Calculated properties

vacuum-separated HfO2 (101) slab containing 6 cation planes and constructed from the tetragonal structure (space group P42/nmc), indexed on a 3.6 × 3.6 × 5.2 Å cell, bare, doped with 1 N for O and 1 F for O per 45 Å² cell, dopants in the outermost cation layer by r²SCAN+rVV10 (remark: not checked against measurements; the doped film is only metastable; the k-mesh can miss a band edge) → ionization energy (IE) on the side nearer the dopant atoms 6.85 eV, ionization energy at the surface far from the dopants 7.16 eV, electron affinity of the surface near the dopants 2.15 eV, χ (surface far from the dopants) 2.46 eV, calculated bandgap (counting any surface states) 4.70 eV
InGaZnO4 in the amorphous phase, In atom (with a share of the trapped electrons; neighbours O at 2.06, 2.15 and 2.16 Å; nearest metal In at 2.87 Å; 3.64 Å from the defect) at an O vacancy holding one H (charge -1; as H on metal; the missing O was bonded to 2 In and 1 Zn; nearest metals In at 2.0 Å, In at 2.1 Å, Zn at 2.4 Å, Ga at 2.8 Å and Ga at 2.9 Å) by LAK on r²SCAN geometries (remark: such values missed their lab check, which had only other elements; a learned potential made the glass; metals trap two of the electrons, and in HSE06 such forms are almost never as stable as charge +1) → QCC C_Q for In-115 -299 MHz, EFG tensor asymmetry 0.19